1. Rb2Be8As5P (P2/m, No. 10): r²SCAN hole conductivity effective mass (directional harmonic mean) 0.335 m_e, energy relative to the composition-weighted average of RbBe4P3 and RbBe4As3 in their R-3m forms 5.537 meV/atom
2. Ca4Ag4Te4I3Cl (Cm, No. 8): r2SCAN+D3(BJ) hole conductivity effective mass (directional harmonic mean) 0.570 m_e
3. BiSbSe2Te (P2_1/m, No. 11): TM (remark: doubtful) hole conductivity effective mass (directional harmonic mean) 0.660 m_e
4. Cs2Cu2Cd2Se3S (Cm, No. 8): r²SCAN hole conductivity effective mass (directional harmonic mean) 1.296 m_e
5. Na2AlScTe4 (P2/m, No. 10): HSE hole conductivity effective mass (directional harmonic mean) 0.307 m_e
6. rutile-type zirconium oxide: r²SCAN hole conductivity effective mass (directional harmonic mean) 1.940 m_e
7. MgZnHg2STe3 (Amm2, No. 38): HSE hole conductivity effective mass (directional harmonic mean) 0.177 m_e, energy relative to the composition-weighted average of MgZn3STe3 and MgHg3STe3 in their Amm2 forms 13.23 meV/atom
8. MnAs2F12 (P-1, No. 2): HSE (remark: doubtful) hole conductivity effective mass (directional harmonic mean) 6.292 m_e
9. Be2Ge2PAs3 (C2, No. 5): r2SCAN+rVV10 hole conductivity effective mass (directional harmonic mean) 0.204 m_e
10. Rb5AuO2Te (P4/mmm, No. 123): PBEsol+D3(BJ) (remark: doubtful) hole conductivity effective mass (directional harmonic mean) 1.799 m_e
11. Sr2Ca2S3O (Imm2, No. 44): LMBJ hole conductivity effective mass (directional harmonic mean) 0.969 m_e
12. In3GaTeSe3 (Pm), sheet, 2 layers: LDA hole conductivity effective mass (directional harmonic mean) 2.476 m_e
13. ordered MgS0.2Te0.8 (Imm2, No. 44): r²SCAN hole conductivity effective mass (directional harmonic mean) 0.616 m_e
14. Ca3STe2 (P6_3/mmc, No. 194): r2SCAN+SOC hole conductivity effective mass (directional harmonic mean) 0.366 m_e
15. Ca4SnGeTe6 (C2/m, No. 12): revTPSS hole conductivity effective mass (directional harmonic mean) 0.327 m_e
16. In6PAs5 (Cm, No. 8): r²SCAN (remark: doubtful: the gap is so narrow that the bands may be inverted) hole conductivity effective mass (directional harmonic mean) 0.046 m_e
17. Ba2Y2O5 (C2/m, No. 12): HLE17 hole conductivity effective mass (directional harmonic mean) 1.665 m_e
18. CaCuTeF (P4/nmm, No. 129): GGA-PBEsol (remark: doubtful) hole conductivity effective mass (directional harmonic mean) 0.453 m_e
19. GaSiO3 (P-31m, No. 162): mBJ hole conductivity effective mass (directional harmonic mean) 1.369 m_e
20. Cd5HgS3Te2Se (Cm, No. 8): GLLB-SC hole conductivity effective mass (directional harmonic mean) 0.265 m_e
21. Mg2Cd2SeTe3 (Amm2): EV93 hole conductivity effective mass (directional harmonic mean) 0.397 m_e
22. Al2Se5 (C2/m, No. 12): r²SCAN hole conductivity effective mass (directional harmonic mean) 0.849 m_e
23. Ga5NP4 (I-4): TASK hole conductivity effective mass (directional harmonic mean) 0.314 m_e
24. Rb2CdSnCl6 (R-3, No. 148): r²SCAN hole conductivity effective mass (directional harmonic mean) 0.757 m_e
25. WMo2S6 (Cm): r2SCAN+D3(BJ)+SOC hole conductivity effective mass (directional harmonic mean) 0.788 m_e
26. Cu2ZnCl4 (I-42m): GGA-PBEsol hole conductivity effective mass (directional harmonic mean) 1.529 m_e, Hill-averaged shear modulus GH 10.10 GPa, Hill Young's modulus EH 26.61 GPa, c11 30.92 GPa, c12 18.54 GPa
27. Fr6H2BrF3 (Cm, No. 8): HSE (remark: doubtful) hole conductivity effective mass (directional harmonic mean) 8.117 m_e
28. Mo3S3SeTe2 (Cm, No. 8), isolated sheet, 2-layer stack: r2SCAN+D3(BJ) hole conductivity effective mass (directional harmonic mean) 2.041 m_e
29. Ge2ZrF8 (C2/m, No. 12): rev-vdW-DF2 hole conductivity effective mass (directional harmonic mean) 1.513 m_e
30. Li2RaGeSe4 (I-42m, No. 121): GGA-PBEsol hole conductivity effective mass (directional harmonic mean) 0.748 m_e, Hill-averaged shear modulus GH 17.09 GPa, Hill Young's modulus EH 44.25 GPa, c11 61.88 GPa, c12 31.06 GPa
31. ordered HfS0.5Se1.5 (P2/m, No. 10): rVV10 hole conductivity effective mass (directional harmonic mean) 0.357 m_e, Hill-averaged shear modulus GH 23.35 GPa, Hill Young's modulus EH 57.60 GPa, polycrystalline Poisson's ratio ν (Hill average) 0.233
32. YTaN2O (Pmc2_1, No. 26): GGA-PBEsol hole conductivity effective mass (directional harmonic mean) 0.892 m_e, Hill-averaged shear modulus GH 69.17 GPa, Hill Young's modulus EH 184.0 GPa, highest phonon frequency at q = 0 for the cell used in the calculation 876.6 cm-1, polycrystalline Poisson's ratio ν (Hill average) 0.330, longitudinal wave velocity of the polycrystalline aggregate 5.792 km s⁻¹